First-principles data

| formula | symmetry | theory | bulk modulus [GPa] | measured |
|---|---|---|---|---|
| Mg<sub>3</sub>BN<sub>3</sub> | P4/mmm, no. 123 | DFT (LDA) | 130 | - |
| rock-salt KCl | Fm-3m | DFT (LDA) | 24 | bulk modulus = 17.4 GPa (ultrasonic) |
| Rh<sub>4</sub>As<sub>4</sub>Te<sub>3</sub>S | Cm, no. 8 | DFT (PBEsol) | 134 | - |
| RbRhF6 | R-3m | PET-OMat-S (machine-learned potential) | 15 | - |